At the r²SCAN+SOC level, LuIr₃B₂ (P6/mmm) shows a density of states within about 0.4 eV of the Fermi level of 0.309 states/eV per atom.

At the PBEsol level, FeCoPt₂ (010) (Cm) (8.0 Å thick film) shows a mean distance to the nearest neighbour of 2.465 Å, a distance between the film's outermost nuclei of 6.570 Å and a shortest distance between two atoms of 2.366 Å.

According to r²SCAN, a neutral La vacancy defect (VLa) (next to 3 P and 3 S) in La₃P₂S (P-3m1) (periodic cell with 54 atoms) has a mean outward shift of the defect site's first shell of neighbours of 0.122 Å and a largest shift of a host atom of 0.133 Å.

At the r²SCAN level, a Pb substitutional on Al (PbAl) in La₂ScAlO₆ (P2₁/c) (1 in every 4 substituted) shows a calculated widest gap near the Fermi level of 2.244 eV and a calculated gap between filled and empty levels of 0.000 eV.

According to HSE06, Sr₂ZnSeO₆ (Fm-3m) has a volume of 11.6 Å³ per atom.

According to MACE-MPA-0+D3(BJ) (machine-learned potential), P substituting for Se (site 2 of 5) in Ga4Al4Te3Se5 (P3m1) (1 in 20) has a substitution energy of 1.07 eV.

According to DD-RSH-CAM, a neutral Na vacancy (site 2 of 2) in Na2LiScCl6 (R3) (40-atom cell) (remark: doubtful: the k-mesh, or the interpolation on it, may be too coarse) has a calculated widest gap near the Fermi level of 6.444 eV.

According to r²SCAN, a (11-20) film of Mg2Pd3Sb (about 9 Å thick (on the ordered crystal's own axes), with Ca for the outermost Mg) has a density of states within about 0.2 eV of the Fermi level of 0.413 states/eV per atom.

At the MACE-MPA-0 (machine-learned potential) level, α-osmium tetraphosphide shows a formation energy of -0.40 eV per atom.

According to PBEsol, Sc₆SiSe₅ (010) (C2/m) (17.2 Å thick film) has a surface energy of 0.93 J/m².

At the PBEsol level, Cu₃PtCo₄O₈ (R-3m) (remark: doubtful) shows a density of states within about 0.4 eV of the Fermi level of 0.430 states/eV per atom.

At the r²SCAN+SOC level, an Al substitutional on Ge (AlGe) in TaNb₂Ge₂ (P4/mbm) (1 in every 12 substituted) shows a density of states within about 0.4 eV of the Fermi level of 0.482 states/eV per atom.

At the PBEsol+DMFT level, SrLaCo (Cmcm) shows a largest lasting moment of a d shell in the paramagnet of 0.347 μB, a largest instantaneous moment of a d shell of 1.483 μB and a mass enhancement of the quasiparticles of 1.346.

According to r²SCAN+rVV10, Mn substituting for Ta in L12 TaIr3 (Pm-3m) (1 in 8) has a density of states within about 0.4 eV of the Fermi level of 0.456 states/eV per atom, a spin polarisation near the Fermi level of 15.20 %, a net spin moment of the cell of 3.832 μB and a largest spin moment on one atom of 3.925 μB.

According to HSE06, In4B4P2Sb5As (Fmm2) (remark: doubtful: it includes the strain energy of another functional's geometry) has a formation energy of 0.19 eV per atom.

At the HSE06 level, a neutral Rh vacancy in CaRhCu4 (F-43m) (24-atom cell) shows a density of states within about 0.4 eV of the Fermi level of 0.304 states/eV per atom.